DFT results

Q: What does OFR2 give for La3RhPd2Ga3 in P-62m, hexagonal?
A: The density of states within about 0.2 eV of the Fermi level is 0.580 states/eV per atom.

Q: What does r²SCAN give for CsRbZnH4 in Cmcm, orthorhombic?
A: The volume is 17.4 Å³ per atom.

Task: estimate the r2SCAN+D3(BJ) result for Nb2TiN3 in Immm, orthorhombic ((100) plane strained biaxially by -1.5%).
Answer: volume 10.0 Å³ per atom

Q: What does rev-vdW-DF2 give for Mo2ReS4Se2 in Cm, monoclinic ((001) plane strained biaxially by +1.5%)?
A: The energy relative to the unstrained cell is 2.092 meV/atom and the mean in-plane stress, positive in tension is 1.213 GPa.

Q: What does r²SCAN give for Al3B4N6As in R3m (+0.8% biaxial strain in the (0001) plane)?
A: The reflectance at 589 nm is 12.06 %, the refractive index at 589 nm is 2.061, the extinction coefficient at 589 nm is 0.064, the refractive index at 193 nm is 2.911 and the extinction coefficient at 193 nm is 0.911.

Q: What does LDA give for Na2LiRhH6 in P-3m1?
A: The mean electron effective mass is 0.53 electron masses.

Task: estimate the GGA-PBEsol result for SnPtNi6 in P4/mmm (remark: doubtful: two programs disagree under PBEsol).
Answer: refractive index at 589 nm 2.206

Q: What does M06-2X give for InYAl2N4 in P3m1, trigonal ((0001) plane strained biaxially by +3%)?
A: The calculated smallest direct gap is 5.100 eV.

Q: What does HSE06 give for FePd4Pt4 in C2/m, monoclinic?
A: The density of states within about 0.2 eV of the Fermi level is 0.556 states/eV per atom, the spin polarisation near the Fermi level is -55.35 % and the largest spin moment on one atom is 3.792 μB.

Task: estimate the r²SCAN result for ordered In0.5Al0.5P0.5As0.5 in P3m1, trigonal (-3% uniaxial strain parallel to [1-100]).
Answer: mean electron effective mass 0.38 electron masses

Q: What does RPA@r2SCAN give for AgVF6 in R-3?
A: The formation energy is -2.25 eV per atom.

Task: estimate the PET-OMAD-S+D3(BJ) (machine-learned potential) result for NbSCl2 in C2, monoclinic.
Answer: shear modulus (Hill average) 24.64 GPa, Young's modulus (Hill average) 59.83 GPa and Poisson's ratio (Hill average) 0.214

Q: What does HSE06 give for Pb2RuTaO6 in P4/mmm, tetragonal (at 10 gigapascals)?
A: The calculated band gap is 0.00 eV.

Q: What does GGA-PBEsol give for La8P3NS3 in R-3m, rhombohedral?
A: The formation energy is -1.70 eV per atom.

Q: What does PET-OMAD-S (machine-learned potential) give for Y2SnTe4 in P1, triclinic (P1 site ordering)?
A: The formation energy is -1.06 eV per atom.

Q: What does HSE06+D3 give for TiPt2S2Se4 in Cm, monoclinic (+3% shear deformation between [100] and [010])?
A: The calculated smallest direct gap is 1.210 eV, the energy relative to the unstrained cell is 2.637 meV/atom and the shear stress is 1.358 GPa.